Within r²SCAN+rVV10, the band of the Si-O stretch of OH bonded to Si (mixed with the bend of OH bonded to Si; motion of the slab's own bonds; the lower in wavenumber of 2 such; 2 modes per cell) at the reacting site before the step O-MoCl4* + BEt3 → O-MoEtCl3* + BEt2Cl (earlier: MoCl5 binds at O-H and loses Cl as HCl) on α-cristobalite SiO2(101) with 4.9 single silanols per nm² (1.6 nm² cell) is found to have an average interatomic distance in the bonds that stretch of 1.627 angstrom, a longitudinal Cartesian force constant between the bonded atoms of 26.6 eV/Å² and a relative contribution of the named vibration to the band of 54 %.